{"formula": "Cr₆Rh₅Pt", "sg": "Immm", "xc": "PBEsol+DMFT", "largest long-lived d-shell local moment in the paramagnetic state [Bohr magnetons]": 0.936, "largest unscreened (instantaneous) d-shell local moment [Bohr magnetons]": 2.319, "QP mass enhancement": 1.775}
{"formula": "ordered Ba₁.₅Sr₀.₅CaTcO₆", "sg": "P-4", "xc": "PBEsol+DMFT", "largest long-lived d-shell local moment in the paramagnetic state [Bohr magnetons]": 0.701, "largest unscreened (instantaneous) d-shell local moment [Bohr magnetons]": 1.752, "QP mass enhancement": 1.570}
{"formula": "Fe2CuAl3", "sg": "P4/mmm", "case": "(110) surface, 6.1 Å film", "xc": "PBEsol+DMFT", "largest long-lived d-shell local moment in the paramagnetic state [Bohr magnetons]": 1.208, "largest unscreened (instantaneous) d-shell local moment [Bohr magnetons]": 2.006, "QP mass enhancement": 2.381}
{"formula": "Fe₃Co₂Pt₇Ni₂", "sg": "P4/mmm", "xc": "PBEsol+DMFT", "largest long-lived d-shell local moment in the paramagnetic state [Bohr magnetons]": 2.559, "largest unscreened (instantaneous) d-shell local moment [Bohr magnetons]": 2.809}
{"formula": "FePt₂Sn₄", "sg": "P-1", "xc": "PBEsol+DMFT", "largest long-lived d-shell local moment in the paramagnetic state [Bohr magnetons]": 2.267, "largest unscreened (instantaneous) d-shell local moment [Bohr magnetons]": 2.525}
{"formula": "Zr₁₀FeSb₅", "sg": "C2", "case": "Hf_Zr (6-fold site), 1 out of 20", "xc": "PBEsol+DMFT", "largest long-lived d-shell local moment in the paramagnetic state [Bohr magnetons]": 1.003, "largest unscreened (instantaneous) d-shell local moment [Bohr magnetons]": 2.037}
{"formula": "A15 Mo3Al", "sg": "Pm-3n", "xc": "PBEsol+DMFT", "largest long-lived d-shell local moment in the paramagnetic state [Bohr magnetons]": 0.039, "largest unscreened (instantaneous) d-shell local moment [Bohr magnetons]": 1.754}
{"formula": "Co₄NiCu", "sg": "R3", "xc": "PBEsol+DMFT", "largest long-lived d-shell local moment in the paramagnetic state [Bohr magnetons]": 1.034, "largest unscreened (instantaneous) d-shell local moment [Bohr magnetons]": 1.666}
{"formula": "Ni2V2O7", "sg": "C2/m", "xc": "PBEsol+DMFT", "largest long-lived d-shell local moment in the paramagnetic state [Bohr magnetons]": 1.850, "largest unscreened (instantaneous) d-shell local moment [Bohr magnetons]": 1.896}
{"formula": "1T-NbSe2", "sg": "P-3m1", "xc": "PBEsol+DMFT", "largest long-lived d-shell local moment in the paramagnetic state [Bohr magnetons]": 0.166, "largest unscreened (instantaneous) d-shell local moment [Bohr magnetons]": 1.707}
{"formula": "CuPt₄Pd₃", "sg": "Fmmm", "xc": "PBEsol+DMFT", "largest long-lived d-shell local moment in the paramagnetic state [Bohr magnetons]": 0.083, "largest unscreened (instantaneous) d-shell local moment [Bohr magnetons]": 0.799, "QP mass enhancement": 1.048}
{"formula": "NiAuSn2", "sg": "Pmmn", "xc": "PBEsol+DMFT", "largest long-lived d-shell local moment in the paramagnetic state [Bohr magnetons]": 0.034, "largest unscreened (instantaneous) d-shell local moment [Bohr magnetons]": 0.950, "QP mass enhancement": 1.104}
{"formula": "Cu2FeAlO4", "sg": "P-3m1", "case": "(11-20) surface, 5.6 Å film", "xc": "PBEsol+DMFT", "largest long-lived d-shell local moment in the paramagnetic state [Bohr magnetons]": 4.735, "largest unscreened (instantaneous) d-shell local moment [Bohr magnetons]": 4.760}
{"formula": "trimanganese silicide (Mn₃Si)", "sg": "Pmmn", "case": "(0 0 1) surface, 8.5 Å slab", "xc": "PBEsol+DMFT", "largest long-lived d-shell local moment in the paramagnetic state [Bohr magnetons]": 2.580, "largest unscreened (instantaneous) d-shell local moment [Bohr magnetons]": 3.006}
{"formula": "Fe₂Pt₃Ni₃", "sg": "Pmmm", "case": "V_Ni× (site 3 of 3), 32-atom simulation cell", "xc": "PBEsol+DMFT", "largest long-lived d-shell local moment in the paramagnetic state [Bohr magnetons]": 2.791, "largest unscreened (instantaneous) d-shell local moment [Bohr magnetons]": 2.957}
{"formula": "ordered Ta₁.₇₅Nb₀.₂₅C", "sg": "P3m1", "xc": "PBEsol+DMFT", "largest long-lived d-shell local moment in the paramagnetic state [Bohr magnetons]": 0.012, "largest unscreened (instantaneous) d-shell local moment [Bohr magnetons]": 1.679}
{"formula": "Mn₃Ge", "sg": "Pm-3m", "case": "Au_Ge, 1 out of 8", "xc": "PBEsol+DMFT", "largest long-lived d-shell local moment in the paramagnetic state [Bohr magnetons]": 1.951, "largest unscreened (instantaneous) d-shell local moment [Bohr magnetons]": 2.626}
{"formula": "YFeSi(1 0 0)", "sg": "P4/nmm", "case": "10.0 Å slab", "xc": "PBEsol+DMFT", "largest long-lived d-shell local moment in the paramagnetic state [Bohr magnetons]": 1.094, "largest unscreened (instantaneous) d-shell local moment [Bohr magnetons]": 1.933, "QP mass enhancement": 1.815}
{"formula": "TiW₂NbO₈", "sg": "Pmmm", "xc": "PBEsol+DMFT", "largest long-lived d-shell local moment in the paramagnetic state [Bohr magnetons]": 0.088, "largest unscreened (instantaneous) d-shell local moment [Bohr magnetons]": 1.421}
{"formula": "DyTiGe", "case": "(001) film, about 8 Å thick, with Sc for the outermost Dy", "xc": "PBEsol+DMFT", "largest long-lived d-shell local moment in the paramagnetic state [Bohr magnetons]": 0.354, "largest unscreened (instantaneous) d-shell local moment [Bohr magnetons]": 1.665, "QP mass enhancement": 1.320}
{"formula": "half-Heusler TiPtGe", "sg": "F-43m", "case": "Fe substituting for Ti, 1 in 8", "xc": "PBEsol+DMFT", "largest long-lived d-shell local moment in the paramagnetic state [Bohr magnetons]": 2.892, "largest unscreened (instantaneous) d-shell local moment [Bohr magnetons]": 3.031}
{"formula": "angelellite (Fe₄As₂O₁₁)", "case": "Mn_Fe (site 2 of 2), 1 out of 8", "xc": "PBEsol+DMFT", "remark": "not the ground state", "largest long-lived d-shell local moment in the paramagnetic state [Bohr magnetons]": 4.731, "largest unscreened (instantaneous) d-shell local moment [Bohr magnetons]": 4.756}
{"formula": "Ir₇Co", "sg": "Fm-3m", "xc": "PBEsol+DMFT", "largest long-lived d-shell local moment in the paramagnetic state [Bohr magnetons]": 0.719, "largest unscreened (instantaneous) d-shell local moment [Bohr magnetons]": 1.570}
{"formula": "Sc₂MnPt₉", "sg": "P4/mmm", "xc": "PBEsol+DMFT", "largest long-lived d-shell local moment in the paramagnetic state [Bohr magnetons]": 4.000, "largest unscreened (instantaneous) d-shell local moment [Bohr magnetons]": 4.095}